Calculated properties

[DFT (PBEsol)] cobalt (P63/mmc), (40-43) surface plane, miscut from (10-11), no reconstruction, short first interlayer spacing on the terrace, lowest-energy step-edge termination (PBEsol), minimum coordination number 8 at Co (remark: not checked against measurements): surface energy = 2.9 J/m² [expt.: Co (Fm-3m): mean surface energy = 1.95 J/m² (solid-vapour, near melting point)]
[r2SCAN+rVV10] freestanding (100)-oriented rutile GeO2 (P42/mnm) film 6 cation layers thick, cell: 2×2, cell area: 51 Å², HF uptake: 3 per face per cell (remark: not checked against measurements): surface energy (mean of both faces, relative to the crystal and free HF at 0 K) = 0.0 J/m², energy relative to the bulk rutile (P42/mnm) phase and free HF at 0 K = 9.9 meV per cation, energy change from the bare film (per HF taken up, negative if favorable) = -1.514 eV